{"formula": "monoclinic Ge2STe", "sg": "#8", "case": "(0 1 0) slab, thickness t = 6.0 Å", "xc": "HSE06@PBE", "electron affinity (EA) [eV]": 3.98}
{"formula": "monoclinic WMoTe4", "sg": "#12", "case": "sheet, 1-layer", "xc": "r2SCAN+rVV10", "electron affinity (EA) [eV]": 3.81}
{"formula": "Li4NH", "case": "(001) film, thickness ≈ 10 Å, Ag substituted for the outermost Li", "xc": "PBE0@PBE", "electron affinity (EA) [eV]": 3.15}
{"formula": "Ga2Al2P3Cl3", "case": "(100) film, about 10 Å thick (on the ordered crystal's own axes), with N for the outermost P", "xc": "PBE", "electron affinity (EA) [eV]": 4.30}
{"formula": "rhombohedral Si2GeSn", "sg": "#160", "case": "(11-20) slab, 6.1 Å layer with hydrogen surface passivation", "xc": "PBEsol", "electron affinity (EA) [eV]": 3.38}
{"formula": "monoclinic GaIn3As2Sb2", "sg": "#8", "case": "(0 1 0) slab, thickness t = 8.8 Å", "xc": "PBEsol", "electron affinity (EA) [eV]": 3.95}
{"formula": "tetragonal SnGeO4", "sg": "#109", "case": "(1 1 0) slab, thickness t = 7.0 Å", "xc": "PBE+D3", "electron affinity (EA) [eV]": 6.54}
{"formula": "InGaAlP3", "sg": "Imm2", "case": "(010) surface, 4.0 Å film", "xc": "optB88-vdW", "electron affinity (EA) [eV]": 3.85}
{"formula": "GeHfO3", "case": "sheet", "xc": "PBEsol+SOC", "electron affinity (EA) [eV]": 3.03}
{"formula": "MnSb2F12", "case": "Sn substitutional on Sb in a sheet, 16.7% Sn substitution", "xc": "r²SCAN", "remark": "doubtful", "electron affinity (EA) [eV]": 8.85}
{"formula": "monoclinic GaB2N2As", "sg": "#8", "case": "(0 1 0) slab, thickness t = 9.1 Å", "xc": "LDA", "remark": "doubtful: the cells may differ in a second way, such as a distortion that only some of them made, so their differences needn't come from the stated change", "electron affinity (EA) [eV]": 4.22}
{"formula": "In3AlGaN2As3", "sg": "Cm", "case": "(010) surface, 7.8 Å film", "xc": "PBE", "electron affinity (EA) [eV]": 4.28}